crystal & space group & functional & result \\
\hline
AlSBr & Pmn21 & HSE06+D3 & calculated minimum direct band gap 3.904 eV \\
CsK4Cl5 & Immm & r2SCAN+D4 & electron band mass 0.45 m₀ \\
Ca2O2BrCl2 & C2/m & r²SCAN & atomic volume 21.6 Å³ per atom \\
trigonal Ta₂Nb₃HfC₆ & P3m1 & HSEsol & DOS within ~0.4 eV of E_F 0.269 states/eV per atom \\